Computed values

hydroxylated (-111) facet of monoclinic HfO₂ carrying 2.3 terminal OH per nm², 2.3 bridging OH per nm² and 2.3 H₂O per nm², etch step *Hf + *OH + HF(g) + HF(g) → *Hf-F + HF(g) + H2O(g) (HF turning OH into H2O, with a second HF as the proton's relay), A = 1.31 nm² per surface cell
functional: rev-vdW-DF2//r²SCAN+rVV10
remark: not checked against measurements; a barrierless path may exist; a better way to the gas may need less; a higher saddle may lie on the way; a lower path may exist; the saddle covers only a later part of the step
overall activation barrier including product desorption (maximum energy increase from any state to a subsequent one): 1.93 eV

bare Cu(100), ordered monolayer of the phosphonic acid C11H25O3P (R-PO(OH)2 → RPO3H* + ½ H2, R = undecyl), 5.26 molecules per nm², 2 per cell
functional: optB88-vdW on rev-vdW-DF2 geometries
remark: not checked against measurements; noisy by about 0.05 eV
surface work function prior to functionalisation: 4.83 eV

aqueous conversion of [GeF3(OH)2]⁻ (trigonal bipyramidal, singlet) to [GeF3(OH)2(H2O)]⁻ (octahedral, singlet), H₂O(l) used to balance the equation
functional: LC-ωPBE-D3(BJ)/SMD//B3LYP-D4 with no outer waters
remark: not checked against measurements
standard Gibbs energy change at 25 °C: 30.9 kJ mol⁻¹

low-density amorphous InGaZnO₄ (5.24 g/cm³), O atom (bonded to 4 In; 3.54 Å from the defect) at an O vacancy (charge 0; the missing O was bonded to 1 In, 1 Ga and 1 Zn; nearest metals Ga at 1.5 Å, In at 1.9 Å, Zn at 3.0 Å, Zn at 3.4 Å and Zn at 3.7 Å)
functional: r2SCAN meta-GGA
remark: not checked against measurements; a learned potential made the glass; with the core hole its sign may differ
initial-state O 1s core-level shift (CLS) from the mean O binding energy in the defect-free film: -0.20 eV
O 1s BE shift (initial state only, same atom, defective minus pristine): -0.02 eV

H-covered Si(110) with one adatom bound to each topmost Si, etch step (*Si)(*SiH)2Si(OH) + H2O(g) + NH3(g) → (*Si)(*SiH)Si(OH)2 + *SiH2 + NH3(g) (H2O breaking the Si-Si chain bond, with NH3 as the proton's relay), 1.25 nm² slab model
functional: r²SCAN+rVV10
remark: this method missed its lab check on barriers
E_act (adsorbed reactants → TS): 2.21 eV
transition-state energy relative to the separated reactants: 1.25 eV
reverse activation barrier with respect to the adsorbed final state: 1.59 eV

reaction C₂F₅I(g) + e⁻ → C₂F₅⁻(g) + I(g), parent molecule: pentafluoroiodoethane
functional: CCSD(T)//ωB97X-D3(BJ)
remark: not checked against measurements
thermochemical reaction threshold ΔE(0 K): 0.30 eV

monoclinic ZrO₂ (P21/c) alloyed with Si at 12.5% of the metal sites, 0 GPa, Zr₂₈Si₄O₆₄ quasirandom supercell, single configuration
functional: r²SCAN+rVV10
remark: the monoclinic phase is strongly distorted; a more distorted form of the stress-free monoclinic phase is lower
mean Born dynamical charge of Si: 4.03 e
mean Born dynamical charge of Zr: 5.28 e
mean Born dynamical charge of O: -2.56 e

transition state of the gas-phase ligand exchange HfI4 + SiH3N(CH3)2 → Hf(N(CH3)2)I3 + SiH3I, singlet-state reaction
functional: ωB97X-D3(BJ)
forming Si–I bond length: 2.53 Å
Mayer bond order of the incipient Si···I bond: 0.85

cyclo[C(C(C)(CH2))CHCHCCHCH] adsorbed on Ru(10-11)
functional: rev-vdW-DF2
minimum adsorbate–surface C–Ru distance: 2.10 Å
longest C-C bond length in the adsorbate: 1.51 Å

wurtzite GaN (space group P63mc), vacancy of Ga, charge 0, spin 3/2, about C3v symmetry, nucleus: N with 3 Ga at 1.92 Å, with the most spin, mean of 4 alike
functional: HSE06 hybrid DFT
¹⁴N A-tensor eigenvalue of smallest magnitude: 2.21 MHz
¹⁴N A-tensor eigenvalue of intermediate magnitude: 2.23 MHz
principal ¹⁴N hyperfine coupling constant of largest magnitude: 33.6 MHz
core spin-polarisation contribution to the ¹⁴N Fermi contact term: -10.8 MHz

wurtzite AlN (space group P63mc), interstitial H, net spin 0 μB at charge +1 and 1 μB at charge 0, in a metastable form at charge 0
functional: DD-r²SCAN + one-dimensional multiphonon theory with HSE06 coupling
remark: one charge is never the lowest (negative U); from an extrapolated curve; near or past the s-wave limit, so it only shows fast capture; such values missed their lab check badly, and real capture can be far faster
direct multiphonon electron capture cross-section at room temperature, charge state +1: 1.2e-12 cm²

bare monoclinic ZrO2(-111), ordered monolayer of the thiol C11H24S (R-SH → RS* + H*, R = undecyl, H* on a surface anion), 2.25 molecules per nm², 1 per cell
functional: rev-vdW-DF2
remark: not checked against measurements
average reaction energy per adsorbate (uncoated surface and gas as reference, negative = favourable): -2.29 eV
monolayer formation energy per unit area from the uncoated surface and the gas (negative if favourable): -5.2 eV/nm²

amorphous indium zinc oxide with an atomic In:Zn ratio of 1:1, O atom (bonded to 1 In and 3 Zn; 3.41 Å from the defect) at interstitial H (charge -1; as H on metal; nearest metals Zn at 1.8 Å, In at 1.9 Å, Zn at 2.0 Å, Zn at 3.0 Å and In at 3.1 Å)
functional: HSE06 on r²SCAN geometries
remark: such values missed their lab check; a learned potential made the glass; it may ionize in a larger cell; usually not the lowest form at this charge
C_Q(¹⁷O): -2.06 MHz

the gas-phase dissociative ionization e⁻ + SiMe2(NC4H8) → SiMe(NC4H8)⁺ + CH3 + 2 e⁻, ligand: pyrrolidino
functional: PBE0-D3(BJ)//ωB97X-D3(BJ)
remark: not checked against measurements
thermochemical reaction threshold ΔE(0 K): 9.43 eV

amorphous Hf2Si2O5N2, reaction Si-N + H2O → Si-OH + H-N of one molecule with one Si-N bond, at one 1.69 Å bond picked as typical, with the attacked Si bonded to 2 O and 2 N, and the leaving N to 3 Si at angles of 120° and 151° to the bond
functional: rev-vdW-DF2 on r²SCAN+rVV10 geometries
remark: the same calculation in r2SCAN+rVV10 missed its lab check on reaction energies; a learned potential made the glass; other bonds change too; the search is unsure in glasses with a metal; the attacked bond doesn't fully break
energy change on reaction, starting from the free gas and the gas-free glass (negative when favoured): 0.69 eV

fluorosilicate glass (SiOF) with 7% F (modelled as Si36F8O68), reaction Si-F + H2 → Si-H + HF of one molecule with one Si-F bond, at one 1.58 Å bond picked for a low product, with the attacked Si bonded to 1 F and 3 O, and the leaving F to 1 Si
functional: PBE0-D3(BJ) on r²SCAN+rVV10 geometries
remark: the glass is a bond-switching model
calculated electronic gap of the cell at k = 0 before the gas molecule enters: 8.46 eV
calculated zone-center band gap of the supercell with the intact molecule next to the reaction site: 8.50 eV
calculated Eg(Γ) at the transition state: 8.30 eV
calculated product-state energy gap of the cell at the Gamma point: 8.39 eV

a-SiO₂ with 4.1 OH/nm², reaction O-H* + SiHMe(OEt)2 → O-SiHMe(OEt)* + EtOH (first ligand exchange), lateral cell area of 1.45 nm²
functional: r²SCAN+rVV10
remark: not checked against measurements; one patch of a glass that a learned potential made
pre-reaction adsorption energy, negative when bound: -1.25 eV
reaction energy after desorption of the gaseous product, relative to the separated reactants: -0.71 eV
overall reaction energy at the best site found, separated reactants to separated products: -0.87 eV
reaction energy ΔE, separated reactants → adsorbed products (before desorption): -1.25 eV
desorption energy of the volatile product: 0.55 eV

gaseous CF2=CH, name: 2,2-difluorovinyl radical
functional: ωB97M-V without VV10//ωB97X-D3(BJ)
μ: 1.34 D

2H-WSe₂, Ca-on-W substitution, optimal growth conditions for doping, Ca at -4.65 eV and W at -1.83 eV on a chemical-potential scale where the pure elements are 0
functional: r²SCAN+rVV10 with HSE06 band edges
remark: not checked against measurements
formation energy E_f of the defect with charge 0 for a Fermi level at the top of the valence band: 4.38 eV
formation energy E_f of the defect with charge -1 for a Fermi level at the top of the valence band: 4.69 eV
formation energy E_f of the defect with charge -2 for a Fermi level at the top of the valence band: 5.74 eV
defect formation energy at mid-gap: 3.94 eV

amorphous In-Ga oxide (In:Ga = 1:5), O atom (bonded to 2 In and 2 Ga; 3.96 Å from the defect) at an O vacancy holding two H (charge +2; as one H on metal and a hydroxyl; the missing O was bonded to 1 In and 3 Ga; nearest metals Ga at 1.9 Å, Ga at 2.2 Å, Ga at 2.3 Å, In at 2.5 Å and Ga at 3.6 Å)
functional: r2SCAN meta-GGA
remark: not checked against measurements; a learned potential made the glass; without the cell's charged background, about 0.2 eV higher per unit of positive charge; with the core hole its sign may differ
initial-state O 1s core-level shift (CLS) from the mean O binding energy in the defect-free film: -0.04 eV
O 1s BE shift (initial state only, same atom, defective minus pristine): 0.40 eV

the reaction MoCl* → Mo* + Cl* on Mo(110) precovered with 23.2 B per nm², 1.12 nm² cell
functional: optB88-vdW//rev-vdW-DF2
remark: this method puts whole depositions too far uphill
ΔEr (each adsorbed species calculated separately): 1.43 eV

one Xe atom + pristine monolayer graphene (free-standing)
functional: RPBE-D3(0) on r²SCAN+rVV10 geometries
remark: r2SCAN+rVV10 missed its lab check on the few such cases measured
ΔE_ads in the physisorption well (negative when bound): -0.145 eV

hafnon (HfSiO₄), Ru-on-Hf substitution
functional: DD-RSH-CAM
remark: less sure for a partly filled d or f shell
(2+/+) charge transition level above the VBM: 0.73 eV
(2+/+) charge transition level below the CBM: 8.14 eV
(+/0) charge transition level above the VBM: 2.02 eV
(+/0) charge transition level below the CBM: 6.85 eV
(0/-) charge transition level above the VBM: 2.99 eV
(0/-) charge transition level below the CBM: 5.87 eV

reaction [Ni(H₂O)₆]²⁺ + C₄H₄NO₂⁻ ⇌ [Ni(C₄H₄NO₂)(H₂O)₅]⁺ + H₂O in aqueous solution, ligand, in any protonation state: succinimidate
functional: r²SCAN-D4/SMD//B3LYP-D4 with 12 explicit outer waters
remark: the same calculation in ωB97M-V/SMD missed its lab check; the method's mean absolute error on like measurements is 1.9 log units; a structure keeps a stray imaginary mode
log stability constant (log₁₀ K) at 25 °C: 8.0